{"compound": "a-SiO2 with F at an areal density of 4.1 × 10¹⁴ cm⁻²", "system": "etch step (*O)3SiF + CHF3(g) → (*O)2SiF2 + *OCHF2 (CHF3 breaking the Si-O back bond), at the Si that starts bonded to F at 1.56, O at 1.61, O at 1.62 and O at 1.64 Å, whose 1.64 Å bond breaks, 1.45 nm² cell", "method": "r2SCAN+rVV10", "remark": "one edge is a state of the slab's back; one patch of a glass that a learned potential made; one site of one small amorphous model; the surface is metastable, as it has a lower form", "highest occupied level of the slab (before the step, relative to vacuum) [eV]": -8.84, "lowest unoccupied level of the slab (before the step, relative to vacuum) [eV]": -2.35}